Calculated properties

r2SCAN+rVV10 on rescaled r2SCAN geometries predicts that an I interstitial in cobalt monosilicide (CoSi) in P213, #198 (I_Si plus the kicked-out Si atom, p_I2 = 1 bar, competing compounds not considered) (remark: not checked against measurements; the small cell strains the interstitial, raising its energy) has a log₁₀ solubility of I (I/host atomic ratio) at 100 °C of -169.4, a log₁₀ solubility of I (I/host atomic ratio) at 400 °C of -96.1 and a log₁₀ solubility of I (I/host atomic ratio) at 800 °C of -62.1. PBEsol on rescaled r2SCAN geometries predicts that an I interstitial in iridium dioxide (IrO2) in P42/mnm, #136 (p(HI) = p(H2) = 1 bar, assuming no compound formation) (remark: not checked against measurements; the small cell strains the interstitial, raising its energy) has a log₁₀ solubility of I (I/host atomic ratio) at 100 °C of -118.8, a log₁₀ solubility of I (I/host atomic ratio) at 400 °C of -68.4 and a log₁₀ solubility of I (I/host atomic ratio) at 800 °C of -45.0.